First-principles data

Measurements on CS2 (phase not stated) find a density of 1.5539 g/cm³ (157.5 K). We ran r2SCAN+D3(BJ) on CS2 (R-3c, rhombohedral) and found that its mass density is 1.607 g/cc, its ⟨dNN⟩ is 1.551 Å, its unit-cell parameter a is 11.98 Å, its length of lattice vector c is 15.20 Å and its mean distance between the S site and its first-shell neighbors is 1.551 Å. When Mg3Pt3Ga2 (Immm) is calculated with PET-OMat-S (machine-learned potential), the atomic volume is 16.1 A^3/atom. We ran r2SCAN+rVV10 on PtReS3Se (P3m1, trigonal) (keeping the TaPtS3Se lattice) and found that its density of states N(E) averaged over approximately EF ± 0.2 eV is 0.424 states/eV per atom, its spin polarization near the Fermi level is 83.29 %, its c11 is 62.87 GPa, its c12 is 91.83 GPa, its c13 is 11.16 GPa and its c33 is 15.30 GPa. We ran HISS on ordered Cs0.5Rb0.5MgSb0.75As0.25 (I4mm, tetragonal) (keeping the Cs2K2Mg4Sb3As lattice) and found that its θD^el is 191.2 K. When CsGeBiI6 (P-31c) is calculated with DFT-LDA, the computed bandgap is 2.32 eV. When ordered In0.8Ga0.2P0.4Sb0.6 (C2, monoclinic) is calculated with PET-OMat-S (machine-learned potential) (remark: without LO-TO splitting), the highest optical phonon frequency at Γ is 180 cm^-1. When CsTmTe2 (R-3m, rhombohedral) (keeping the TmTlTe2 lattice) is calculated with DFT (PBEsol) (remark: doubtful), the density of states N(E) averaged over approximately EF ± 0.2 eV is 2.351 states/eV per atom. We ran r2SCAN meta-GGA on RuAsSe (P2_1, monoclinic) ((001) in-plane biaxial strain of +2%) and found that its atomic volume is 18.3 A^3/atom. We ran PET-MAD-S 1.6 (machine-learned potential) on ordered Sr0.5Ca0.5Pt3Al2 (P6/mmm, hexagonal) and found that its Hill-averaged shear modulus GH is 79.78 GPa, its Young's modulus E in the Hill approximation is 198.4 GPa, its c11 is 224.9 GPa, its c12 is 64.89 GPa, its c13 is 75.13 GPa and its c33 is 288.0 GPa. We ran r2SCAN meta-GGA on PtLaBa (P4/nmm, tetragonal) (remark: doubtful) and found that its density of states N(E) averaged over approximately EF ± 0.2 eV is 1.038 states/eV per atom. We ran WC on Co3Cr (Pm-3m, cubic) and found that its density of states N(E) averaged over approximately EF ± 0.2 eV is 1.429 states/eV per atom and its Fermi velocity averaged over the Fermi surface is 2.082 10⁵ m/s. We ran PET-MAD-S 1.6 (machine-learned potential) on SnGe6Se3S2Te2 (Imm2, orthorhombic) (at 1 GPa) and found that its atomic volume is 24.1 A^3/atom. We ran DFT (PBEsol) on KAg2PCl6 (R3) and found that its hole effective mass (harmonic mean over directions) is 2.174 m₀. When Sr4In2Ge2BiAs (Pm, monoclinic) is calculated with mBEEF (remark: doubtful: it includes the strain energy of another functional's geometry), the formation enthalpy is -0.69 eV/atom. We ran mBEEF on SnIrHf (Pnma, orthorhombic) and found that its formation enthalpy is -0.59 eV/atom. When La2S2Se (R-3m) is calculated with rev-vdW-DF2, the formation enthalpy is -2.12 eV/atom. When AlPbMn2 (P4/mmm, tetragonal) is calculated with HLE17, the computed bandgap is 0.00 eV. When WTaSSe3 (P-3m1, trigonal) is calculated with r2SCAN+D3(BJ)-ATM+SOC, the atomic volume is 20.9 A^3/atom. We ran evGW0@r2SCAN on HgLi2GeS2Se2 (Fmm2, orthorhombic) (+2% biaxial (001) strain at constant perpendicular cell length) and found that its computed bandgap is 2.50 eV. When ordered YP0.2As0.8 (Immm, orthorhombic) is calculated with r2SCAN meta-GGA, the atomic volume is 24.3 A^3/atom. We ran DFT (PBEsol) on Ni4Pt2Fe (C2/m, monoclinic) and found that its formation enthalpy is -0.05 eV/atom. We ran mBEEF on AlPd6Hf (Amm2, orthorhombic) (remark: doubtful: it includes the strain energy of another functional's geometry) and found that its formation enthalpy is -0.85 eV/atom. When SiNbO4 (I-4m2, tetragonal) is calculated with SevenNet-l3i5 (machine-learned potential), the atomic volume is 11.4 A^3/atom. When ZnSnSb2 (I-42d) (-1% biaxial strain in the (110) plane) is calculated with MACE-MPA-0 (machine-learned potential), the atomic volume is 31.8 A^3/atom.